First-principles data

Q: What does mTASK give for monoclinic RaS2 in C2/c (remark: doubtful)?
A: The hole mass (harmonic mean over directions) is 1.820 m_e.

Q: What does WC give for the (0001) surface of rhombohedral Ca4Pt3 in R-3m (7.9 Å film)?
A: The density of states within about 0.2 eV of the Fermi level is 0.291 states/eV per atom.

Task: estimate the HSE result for neutral Zr_{In} in rhombohedral Zr2InC in R-3m (52-atom cell).
Answer: density of states within about 0.4 eV of the Fermi level 0.343 states/eV per atom

Q: What does r²SCAN give for orthorhombic MnPd3PtZn3 in Pmmm?
A: The formation energy is -0.61 eV/atom.

Q: What does HISS+SOC give for the (100) surface of orthorhombic Mg2ZnSSe2 in Cmc2_1 (18.5 Å film)?
A: The electron affinity is 3.01 eV.

Q: What does GGA-PBEsol give for the (100) surface of tetragonal AgZn2AlSe4 in I-42m (14.4 Å film)?
A: The electron affinity is 4.80 eV.

Task: estimate the r²SCAN result for neutral Vac_{Mg} in tetragonal Mg2Sc3Ag in P4/mmm (24-atom cell).
Answer: mean outward shift of the defect site's first shell of neighbours -0.066 Å and largest shift of a host atom 0.159 Å

Q: What does N12 give for the (10-10) surface of hexagonal CoMoP2 in P6_3/mmc (14.2 Å film)?
A: The work function is 4.73 eV.

Task: estimate the vdW-DF2 result for neutral Vac_{Ga} in tetragonal YPt9Ga2 in P4/mmm (24-atom cell).
Answer: density of states within about 0.4 eV of the Fermi level 0.695 states/eV per atom

Q: What does GGA-PBEsol give for trigonal Ti2Ru3Ga in P-3m1?
A: The theoretical band gap is 0.00 eV.

Q: What does BEEF-vdW give for a (100)-oriented film of RuIn3 (about 7 Å thick, with Cd for the outermost In)?
A: The work function is 4.02 eV.

Task: estimate the r²SCAN result for cubic LiNbOsSn in F-43m.
Answer: formation energy -0.37 eV/atom

Q: What does mBEEF give for the (001) surface of tetragonal Hf2Sn in I4/mmm (9.6 Å film)?
A: The surface energy is 2.65 J/m2.

Q: What does HSE12s give for tetragonal Ta4Ru in I4/m?
A: The density of states within about 0.2 eV of the Fermi level is 0.523 states/eV per atom.

Q: What does HSE12 give for tetragonal AuZn2Ga in P4/mmm?
A: The theoretical band gap is 0.00 eV.

Task: estimate the HSE result for Mg3CuS2Te2 in C2.
Answer: theoretical band gap 0.00 eV